Simulation summary

4H-SiC in P63mc, interstitial H, 4H polytype, charge 0, spin 1/2, about C3v symmetry, nucleus: Si with 4 C at 1.88 to 1.90 Å, 3.65 Å from the atom with the most spin, mean of 3 alike
functional: PBEsol on HSE06 geometries
remark: this charge is never the stable one; the isotropic part lacks core polarization
Fermi-contact hyperfine coupling a for silicon-29: -11.0 MHz
²⁹Si anisotropic HFCC A_aniso (A∥ = A_iso + 2A_aniso): -0.68 MHz

diamond cubic silicon, Co interstitial defect (Co_i), charge +1, spin 1, about Td symmetry, nucleus: Si with 4 Si at 2.35 to 2.39 Å and 1 Co at 2.43 Å, 2.43 Å from the atom with the most spin, mean of 4 alike
functional: r2SCAN on HSE06 geometries
remark: the isotropic part lacks core polarization
Fermi-contact hyperfine coupling a for silicon-29: -11.5 MHz
²⁹Si anisotropic HFCC A_aniso (A∥ = A_iso + 2A_aniso): 1.78 MHz